Simulation summary

HSE06 gives MoBa2O5 in #99 a theoretical band gap of 3.90 eV. PBEsol gives ZrMg2Ca2N4 in #166 a magnetic moment of 0.00 μB/atom. HSE06, on the structure from r²SCAN predicts that Na2Be(N3)N in Aea2 has an electronic permittivity in HSE06 of 3.07. r²SCAN+rVV10 predicts that Cd3I4Cl2 in #59 has an energy above competing phases of 29 meV/atom. PBEsol predicts that Ba3Pd2Bi2S in P63/mmc has a theoretical band gap of 0.00 eV. r²SCAN gives GeSiO4 in R-3 a volume of 23.9 Å³/atom. r²SCAN+rVV10 predicts that Ir2LaB2 in #70 has a magnetic moment of 0.00 μB/atom. DD-r²SCANH with spin-orbit coupling predicts that lutetium oxyhydride in #216 has a theoretical band gap of 5.82 eV. PBE, from the optical spectrum gives C14 zirconium dialuminide in #194 (wavelength: 250, thickness: 10) a plasma energy of the free electrons of 2.20 eV. PBEsol gives Hf2ReOs in Fm-3m a formation energy of -0.47 eV/atom. PBEsol gives BaNb2O5 in I41/amd (wavelength: 633, thickness: 10) a contrast of the reflectance between polarisations at 633 nm of 29 points, a mean absorption of a small sphere in water from 400 to 700 nm of 16.1 μm² per μm³, a mean absorption of a small sphere in water from 700 to 1350 nm of 27.8 μm² per μm³ and a mean ε2 of the transitions between bands from 800 to 2500 nm of 4.1. r²SCAN with independent particles and HSE06's gap, where absorption reaches 1 per μm gives tin tungstate in #13 (remark: by direct transitions alone, 0.07 eV above the indirect gap) a photon energy at which absorption reaches 1 per μm of 3.17 eV. r²SCAN gives Ga2In2RbP2 in #71 a highest zone-centre line's slope with pressure of 13.38 cm⁻¹ per GPa, a highest zone-centre line's Grüneisen parameter of 1.61, a highest Raman-active line's slope with pressure of 13.38 cm⁻¹ per GPa, a least Grüneisen parameter of a zone-centre line above 50 cm⁻¹ of 0.43 and a bulk modulus under hydrostatic pressure of 43 GPa. a calculation of effective masses (r²SCAN on HSE06+D3's structure, without spin-orbit coupling) gives ZnIn2S4 in P63mc a hole mass in the lightest direction of 0.55 mₑ, a holes' distance to the next band at their edge of 0.00 eV, an electrons' least distance to the next band, among the states near their edge of 0.39 eV and a holes' least distance to the next band, among the states near their edge of 0.00 eV. PBE predicts that PdBaKH3 in #194 has a volume of 18.9 Å³/atom. r²SCAN+rVV10 predicts that anti-CdI2-type dititanium oxide has a highest plasma frequency of any direction of 4.80 eV and a difference between the highest and the lowest plasma frequency of 1.60 eV. r²SCAN gives YCd2SbO6 in R3 an electron mass in the lightest direction of 0.30 mₑ, an electron mass in the heaviest direction of 0.33 mₑ, a density-of-states mass of the electrons of 0.31 mₑ, an electrons' distance to the next band at their edge of 3.16 eV, an electrons' least distance to the next band, among the states near their edge of 3.08 eV and a hole mass in the lightest direction of 3.71 mₑ. r²SCAN, from the optical spectrum predicts that In4TiLi in #47 (wavelength: 300, thickness: 10) has a plasma energy of the free electrons of 3.28 eV. r²SCAN+rVV10 gives GaInPt in #216 a magnetic moment of 0.00 μB/atom. r²SCAN predicts that BaCu2Sb2 in I4/mmm has a theoretical band gap of 0.00 eV. r²SCAN gives TaRu3B in Pm-3m a volume of 13.3 Å³/atom. Boltzmann equation in PET-MAD, on a structure that the potential relaxed and DFT didn't gives strontium hydride in #225 (temperature: 300) a share of the lattice thermal conductivity that is tunnelling between modes at 300 K by the Boltzmann equation in a learned potential of 1 %, a share of the heat-carrying phonons' scattering that is by four-phonon collisions at 300 K by the Boltzmann equation in a learned potential of 10 %, a free path beyond which half of the heat is carried at 300 K by the Boltzmann equation in a learned potential of 104.0 nm, a lattice thermal conductivity along a at 300 K by the Boltzmann equation in a learned potential of 32.78 W/(m K), a lattice thermal conductivity along b at 300 K by the Boltzmann equation in a learned potential of 32.78 W/(m K) and a lattice thermal conductivity along c at 300 K by the Boltzmann equation in a learned potential of 32.78 W/(m K). r²SCAN predicts that NbNiB in Cmcm has a phonon-limited resistivity at 300 K along the best direction in r2SCAN of 19.44 μΩ cm, a ratio of the highest to the lowest resistivity by direction in r2SCAN of 3.42, a phonon-limited resistivity at 77 K by Ziman's formula in r2SCAN of 3.54 μΩ cm, a rise of the phonon-limited resistivity with temperature at 300 K in r2SCAN of 0.389 % per K, a Drude lifetime of the electrons at 300 K in r2SCAN of 15.3 fs and a plasma energy in r2SCAN of 3.41 eV. r²SCAN gives InIrLi2 in #216 a magnetic moment of 0.00 μB/atom. r²SCAN predicts that zinc cadmium selenocyanate in #1 (remark: without LO-TO splitting) has a highest zone-center phonon of 2170 cm-1. r²SCAN, from the optical spectrum gives AlGaCu in #216 a plasma energy of the free electrons of 8.41 eV. PBEsol with the coupling to phonons gives TaTiZr2P2 in #71 a Sommerfeld coefficient γ of 7.84 mJ/(mol K²). r²SCAN gives Ni3V2P3 in #38 a density of 6.09 g/cm³, an energy above competing phases of -9 meV/atom, a cohesive energy of 4.94 eV/atom and a states at Fermi level of 0.27 per eV per atom. r²SCAN+U gives MnLi3OF3 in #123 a largest atomic moment of 4.14 μB, a magnetisation of 0.00 T and a lead of parallel spins over the best other order of -80 meV per magnetic atom. HSE06 predicts that hafnium disulfide in #166 has a theoretical band gap of 1.99 eV. Experiment gives HfS2 (hexagonal) a band gap of 2.0 eV (indirect). HSE06+D3 predicts that PtSbP in #198 has a theoretical least direct gap of 1.29 eV, a density of 10.68 g/cm³ and an energy above competing phases of 78 meV/atom. at 0 K, r²SCAN predicts that Rb3MoO3F3 in R3 has a largest clamped Pockels coefficient r of 3.57 pm/V, a clamped n³r in the best direction of 12.5 pm/V and a largest clamped n³r over the permittivity along the field of 1.86 pm/V.